Calculated properties

| crystal | space group | case | functional | result |
|---|---|---|---|---|
| rhombohedral Ta2Nb2C3 | R-3m, rhombohedral | - | r2SCAN | cell volume per atom 12.4 A^3/atom |
| monoclinic Ba3LaO4 | C2/m, monoclinic | - | r2SCAN+rVV10 | ΔEf -2.94 eV per atom |
| monoclinic scandium pyrogermanate (Sc2Ge2O7) | P2_1/c, monoclinic | - | r2SCAN+rVV10 | total magnetic moment per atom 0.00 Bohr magnetons per atom |
| cubic W7Mo24Ge | Fm-3m, cubic | - | r2SCAN | cell volume per atom 15.7 A^3/atom |
| YCu2 | Imma | - | r2SCAN | G-modulus 18 GPa; E-modulus 52 GPa |
| rhombohedral K3SbSeS3 | R3c, rhombohedral | - | r2SCAN | cell volume per atom 30.4 A^3/atom |
| rhombohedral MgTiN2 | R-3m, rhombohedral | substitutional Cr on the Ti site (Cr_Ti) | r2SCAN, against HSE06's band edges | donor energy level below the bottom of the conduction band 0.94 eV; acceptor level above the VBM 0.34 eV; ionization energy of the deepest defect level, measured from the nearer band edge 0.34 eV |
| orthorhombic ordered Hg0.25Zn0.75O | Pmn2_1, orthorhombic | - | HSE06 | calculated energy gap 1.27 eV |